First-principles data

1. CdHfF6 (space group P4/mmm), -0.75% biaxial strain in the (001) plane: DFT-r2SCAN volume per atom 19 Å^3/atom